DFT results

Q: What does r2SCAN+rVV10 give for P4/mmm TiAl(101) on R3c BiAlO3(11-20) (remark: this method failed a lab check: work of separation)?
A: The ideal work of separation (W_sep) is 2.73 J/m2.

Task: estimate the r2SCAN result for the 193Ir Mössbauer spectrum of Hf3Ir2CuAl3 [P-62m].
Answer: quadrupole splitting ΔEQ of Ir 6.38 mm/s, EFG tensor eigenvalue Vzz for Ir 41.4 ×10²¹ V/m² and electric field gradient asymmetry η at the iridium nucleus 0.00

Q: What does r2SCAN give for Mg3Ir3Cu2B [P-62m]?
A: The magnitude of CQ(Ir) is 204 MHz and the maximum iridium nuclear quadrupole resonance (NQR) frequency is 109 MHz.

Task: estimate the r2SCAN result for BaAu6Zn12 [R-3m].
Answer: EFG tensor eigenvalue Vzz for Au -8.27 ×10²¹ V/m² and electric field gradient asymmetry η at the gold nucleus 0.82

Q: What does r2SCAN give for Mg6Pd5Pt [Cmmm]?
A: The EFG tensor eigenvalue Vzz for Pt is -5.96 ×10²¹ V/m² and the electric field gradient asymmetry η at the platinum nucleus is 0.11.

Q: What does r2SCAN give for the 193Ir Mössbauer spectrum of YAlIrO6 [P-31c]?
A: The quadrupole splitting ΔEQ of Ir is 0.81 mm/s, the EFG tensor eigenvalue Vzz for Ir is 5.24 ×10²¹ V/m² and the electric field gradient asymmetry η at the iridium nucleus is 0.18.

Q: What does r2SCAN with HSE06 band edges give for a calcium-on-barium antisite (Ca_Ba) in double perovskite Ba2CaTeO6 (in the growth that favours it most)?
A: The defect formation energy ΔHD,q (q = +1, EF = EV) is 0.31 eV and the defect formation energy ΔHD,q (q = 0, EF = EV) is 0.96 eV.

Q: What does r2SCAN+rVV10 give for FrLiHgPo2 [Cmme]?
A: The EFG tensor eigenvalue Vzz for Hg is -59.5 ×10²¹ V/m², the electric field gradient asymmetry η at the mercury nucleus is 0.11, the magnitude of CQ(Hg) is 557 MHz and the maximum mercury nuclear quadrupole resonance (NQR) frequency is 279 MHz.

Task: estimate the r2SCAN+rVV10 result for 1L-GaSe/1L-PdSe2.
Answer: interface dipole potential step -0.112 eV

Q: What does r2SCAN with spin–orbit coupling give for hole transport in Bi3InSe6 [R3m] (remark: The undoped crystal's own electrons and holes change the coefficient by 10 μV/K or more up to 10¹⁸ per cm³ at 300 K, up to 10¹⁹ at 600 K and up to 10²⁰ at 900 K, and the second set's often at heavier doping and lower temperature too. Those values, of which some even have their sign reversed, hang on the gap, and on giving electrons and holes the same relaxation time. r2SCAN usually makes a gap too narrow. HSE06 gives these bands a gap of 0.29 eV)?
A: The maximum S²σ/τ at 900 K is 31 ×10¹⁰ W/(m K² s).

Task: estimate the r2SCAN result for Ca4Pd3Au [P4/mmm].
Answer: EFG tensor eigenvalue Vzz for Au -0.23 ×10²¹ V/m² and electric field gradient asymmetry η at the gold nucleus 0.00

Q: What does r2SCAN with spin–orbit coupling give for orthorhombic LuFeO3 [Pnma]?
A: The MAE per unit volume is 0.16 MJ/m³ and the E_MAE is 0.056 meV per magnetic atom.

Task: estimate the r2SCAN result for Mg4RhPtGe2 [P-6m2].
Answer: EFG tensor eigenvalue Vzz for Pt 10.4 ×10²¹ V/m² and electric field gradient asymmetry η at the platinum nucleus 0.00

Task: estimate the r2SCAN result for MgIrIn [P42/mmc].
Answer: EFG tensor eigenvalue Vzz for Ir -21.7 ×10²¹ V/m² and electric field gradient asymmetry η at the iridium nucleus 0.00

Task: estimate the r2SCAN with spin–orbit coupling result for Zr2CoN [Cmcm].
Answer: MAE per unit volume 0.014 MJ/m³ and E_MAE 0.0049 meV per magnetic atom

Q: What does r2SCAN with spin–orbit coupling give for ScCoCu [Imma]?
A: The scandium orbital moment m_orb for S ∥ c is -0.005 Bohr magnetons.